[r²SCAN] GaCd2AgO4 (Aem2, #39): theoretical band gap = 0.0 eV
[HSE06] Zn2CaO3 (Immm, #71): bulk modulus = 135 GPa
[HSE06] La4AsSe7 (P-4m2): volume = 25 Å³ per atom
[LDA] RuMoSi (P-6m2, #187), in the MoRuGe lattice: density of states within about 0.2 eV of the Fermi level = 0.389 states/eV per atom, mean Fermi velocity = 5.131 10⁵ m/s
[PBEsol] MgRb2Po2 (Ibam, #72): volume = 43 Å³ per atom
[HSE06] ZrTe (P-6m2), +2.4% uniaxial strain along [11-20], other dimensions held: density of states within about 0.2 eV of the Fermi level = 0.100 states/eV per atom
[MS-PBEl] Co4RhNb (F-43m, #216), parallel spins: volume = 12 Å³ per atom
[r²SCAN] CuSr2LiO4 (P4/mmm, #123): hole mass (harmonic mean over directions) = 1.021 m_e